First-principles data

r²SCAN predicts that ZrTa4S8 in P6_3/mmc, no. 194 has a worst-axis ρ0λ of 486 ×10⁻¹⁶ Ω m².
r²SCAN predicts that Ag2Zn in P-3m1, no. 164 has a worst-axis ρ0λ of 8.71 ×10⁻¹⁶ Ω m².
r²SCAN gives Ti8AuSn2 in C2/m a worst-axis ρ0λ of 53.0 ×10⁻¹⁶ Ω m².
r²SCAN predicts that Pt9InAl2 in P4/mmm, no. 123 has a worst-axis ρ0λ of 16.7 ×10⁻¹⁶ Ω m².
r²SCAN gives LaNiAuSn2 in P4/nmm a worst-axis ρ0λ of 25.3 ×10⁻¹⁶ Ω m².
r²SCAN gives Ni3Rh4Ir2 in C2/m, no. 12 a worst-axis ρ0λ of 8.19 ×10⁻¹⁶ Ω m² and a transport spin polarization of -24 %.
r²SCAN gives Pd5Ga in C2/m, no. 12 a worst-axis ρ0λ of 14.2 ×10⁻¹⁶ Ω m².
r²SCAN gives BaTi2As2 in I4/mmm, no. 139 a worst-axis ρ0λ of 27.2 ×10⁻¹⁶ Ω m².
r2SCAN+rVV10 predicts that NbS2 in R-3m, no. 166 has a worst-axis ρ0λ of 120 ×10⁻¹⁶ Ω m².
r²SCAN predicts that CuIn2SeS3 in P1, no. 1 has a worst-axis ρ0λ of 57.4 ×10⁻¹⁶ Ω m² and a transport spin polarization of -69 %.
r²SCAN gives Fe3Sn2S2 in R-3m, no. 166 a worst-axis ρ0λ of 25.0 ×10⁻¹⁶ Ω m² and a transport spin polarization of 67 %.
r²SCAN gives Ca2NbNi3As4 in P-4m2 a worst-axis ρ0λ of 56.1 ×10⁻¹⁶ Ω m².
r²SCAN predicts that Sc5Au2Sb in I4/mcm has a worst-axis ρ0λ of 34.8 ×10⁻¹⁶ Ω m².
r²SCAN predicts that TaMnB2 in Pnma, no. 62 has a worst-axis ρ0λ of 33.1 ×10⁻¹⁶ Ω m².
r²SCAN predicts that Ta4MoCr in P4/mmm has a worst-axis ρ0λ of 27.0 ×10⁻¹⁶ Ω m².
r²SCAN predicts that TiCu7Al5 in Imm2, no. 44 has a worst-axis ρ0λ of 19.9 ×10⁻¹⁶ Ω m².